## trigonal ordered Al0.75In0.25GaO3 (P-3m1, No. 164)
DFT (PBEsol) results
remark: doubtful: it includes the strain energy of another functional's geometry
energy of mixing ΔE_mix (reference states: InGaO3 and AlGaO3, both in space group P63/mmc): 17.05 meV/atom